Calculated properties

* rhombohedral C1 N2 Zn1 in R-3m: DFT-r2SCAN conduction-band effective mass 0.67 m_e